## tBuNH2 adsorbed on bare TiN(100), coverage 0.86 per nm², intact
rev-vdW-DF2 results
shortest adsorbate–surface N–Ti distance: 2.33 Å